DFT results

According to PET-OMat-S (machine-learned potential), MoSSe in P-6m2 (remark: doubtful: it includes the strain energy of another functional's geometry) has an energy of formation of -0.75 eV per atom.

According to SevenNet-0 (machine-learned potential), AuSn<sub>2</sub>Sb<sub>2</sub> in Aea2 (+2% isotropic strain within the (001) plane) has a volume of 27.2 Å³ per atom.

At the LDA level, Rb<sub>3</sub>Sr in Pm-3m shows a bulk modulus of 5 GPa.

At the LDA level, Cd<sub>3</sub>ZnSe<sub>4</sub> in Cm (remark: without LO-TO splitting) shows a top optical phonon of 227 cm⁻¹.

At the PBEsol+U level, CrTaO<sub>4</sub> (chromium(III) tantalate) in Cmmm (-3% isotropic strain within the (001) plane) shows a largest spin moment on one atom of 2.698 μB.

At the Stillinger-Weber (force field) level, Cd<sub>4</sub>ZnSe<sub>4</sub>Te in R3m shows a lowest optical phonon at the zone centre (negative if imaginary) of 33.99 cm⁻¹.

At the PBEsol level, PtNiGeSi in Pmn21 (+1.5% biaxial strain in the (100) plane) shows a volume of 14.3 Å³ per atom.

At the SCAN level, Pb<sub>2</sub>HfTiO<sub>6</sub> in P4/mmm (remark: doubtful: it includes the strain energy of another functional's geometry) shows an energy of formation of -2.65 eV per atom.

According to PBEsol, CuTaS3 in Amm2 (on the lattice of NaTaS3) has a mean distance to the nearest neighbour of 2.314 Å and a mean distance from the Cu site to its 11 nearest neighbours of 3.196 Å.

At the PBEsol level, Ti<sub>4</sub>CN in I-4m2 shows a volume of 12.7 Å³ per atom.

According to PBE, Ti<sub>2</sub>PdZn in P4/mmm ((001) plane strained biaxially by -3%, remaining dimensions unchanged) has a density of states within about 0.2 eV of the Fermi level of 0.961 states/eV per atom and a mean Fermi velocity of 2.781 10⁵ m/s.

At the r²SCAN+rVV10 level, Co<sub>2</sub>PF in R3m shows a largest spin moment on one atom of 2.073 μB.

At the PBEsol level, CoFe<sub>2</sub>O<sub>4</sub> (cobalt ferrite) in Fd-3m (+1% isotropic strain within the (001) plane) shows a net moment of 0.71 μB per atom. In the lab, unstrained CoFe2O4 (inverse spinel, Fd-3m) shows a saturation moment per atom of 0.529 μB (extrapolated to 0 K).

At the optB88-vdW level, Ru (elemental ruthenium) (-0.5% isotropic strain within the (0001) plane) (remark: without LO-TO splitting) shows a top optical phonon of 251 cm⁻¹.

According to LDA, PbGe in P63mc (remark: doubtful) has a mean Fermi velocity of 4.964 10⁵ m/s.

At the PBEsol level, MgZn4S4Se in R3m shows a lowest optical phonon at the zone centre (negative if imaginary) of 39.17 cm⁻¹.